{"compound": "Cs2AgCuO2", "space_group": "Pnnm", "method": "r²SCAN", "density [g/cm³]": 4.64, "energy above competing phases [meV/atom]": 17, "cohesive energy [eV/atom]": 3.26}
{"compound": "PtGeTe", "space_group": "P2_1/c", "method": "r²SCAN+rVV10", "density [g/cm³]": 10.24, "energy above competing phases [meV/atom]": 17, "cohesive energy [eV/atom]": 4.72, "states at Fermi level [per eV per atom]": 0.055}
{"compound": "BaMnRuAs2", "space_group": "P4/nmm", "method": "r²SCAN", "density [g/cm³]": 6.56, "cohesive energy [eV/atom]": 4.36, "states at Fermi level [per eV per atom]": 0.241}
{"compound": "Na2YO(PO4)", "space_group": "P4/nmm", "method": "r²SCAN", "density [g/cm³]": 3.53, "energy above competing phases [meV/atom]": 56, "cohesive energy [eV/atom]": 5.45}